Computed values

formula & space group & system & theory & result \\
\hline
tetragonal SrCa2O3 (strontium calcium oxide) & I4/mmm, tetragonal & (001) surface plane & DFT (r2SCAN) & E_surf 0.6 J/m2 \\
hexagonal Br1 C2 Hf1 Sc2 & P63/mmc, hexagonal & - & DFT (r2SCAN) & V/N 15 Å³ per atom \\
monoclinic W2MoTe6 (tungsten molybdenum telluride) & Cm, monoclinic & - & r2SCAN+rVV10 & D_calc 8.76 g/cm³; decomposition energy (negative if stable) 24 meV/atom; cohesion energy 4.36 eV per atom \\
BiO(NO3) & Aem2 & - & r2SCAN+rVV10 & formation energy from the elements -0.8 eV per atom \\
tetragonal Ba9Hg2Se9 (barium mercury selenide) & I4/mmm, tetragonal & v(Se)× defect & r2SCAN+rVV10 & ΔM_tot per vacancy 0.00 μ_B \\
Zn5O4S & I-4 & - & DFT (r2SCAN) & G-modulus 40 GPa; Young's modulus (Y) 109 GPa \\
TiVSe4 & P2/m & - & r2SCAN+rVV10 & exfoliation energy 22.5 meV/Å² \\
monoclinic Be4TiN4 (beryllium titanium nitride) & C2/c, monoclinic & - & DFT (r2SCAN) & bulk modulus B 221 GPa \\
orthorhombic Cu2Ni2Mo3O12 (copper nickel molybdenum oxide) & Pnma, orthorhombic & - & r2SCAN+U & maximum atomic magnetic moment μ_max 1.68 μ_B; saturation magnetization 0.00 T; FM stabilisation energy against the most favourable competing order -5 meV per magnetic atom \\
orthorhombic intermetallic YNi2Cu3 & Imm2, orthorhombic & - & DFT (PBEsol) & average vacancy-set energy 1.54 eV \\
orthorhombic ordered In0.2Al0.8P & Cmc21, orthorhombic & (110) surface plane & DFT (r2SCAN) & E_surf 0.9 J/m2 \\
Yb5Te4S & R-3m & - & r2SCAN+rVV10 & formation energy from the elements -1.9 eV per atom \\
rhombohedral Ra7Ba25O32 (radium barium oxide) & R-3m, rhombohedral & - & hybrid DFT (HSE06) & theoretical bandgap 3.2 eV \\
orthorhombic Fe5Co4Ge (iron cobalt germanide) & Cmmm, orthorhombic & (010) surface plane & DFT (r2SCAN) & E_surf 2.4 J/m2 \\
monoclinic Y6N5 (yttrium nitride) & C2/m, monoclinic & - & r2SCAN+rVV10 & V/N 16 Å³ per atom \\
tetragonal Ba2Nb4O7 (barium niobium oxide) & P4/mmm, tetragonal & - & DFT (r2SCAN) & D_calc 6.65 g/cm³; decomposition energy (negative if stable) 71 meV/atom; electronic density of states at the Fermi level N(EF) 0.19 per eV per atom \\